Calculated properties

quartz (SiO2) (P3_221, trigonal), hydrogen interstitial defect next to a substitutional arsenic impurity at the silicon site (H_i–As_Si), M_tot = 0 μ_B at q = +2, M_tot = 1 μ_B at q = +1 | HISS (remark: it has rearranged away from the named sites; one charge is never the lowest (negative U); the pair isn't bound at some charges; one vibration describes it poorly; such values missed their lab check) | Huang–Rhys factor S for relaxation in charge state +2 from the geometry of charge state +1 42 | ħω_eff, charge state q = +2, along the +2/+1 configuration coordinate 86 meV | Huang–Rhys factor S for relaxation in charge state +1 from the geometry of charge state +2 35 | ħω_eff, charge state q = +1, along the +2/+1 configuration coordinate 98 meV | PL FWHM (0 K, electron capture, initial charge +2) 0.53 eV